{"formula": "RuHg3Sn", "sg": "R-3m, #166", "xc": "r²SCAN+rVV10", "V/N [Å³ per atom]": 23.8}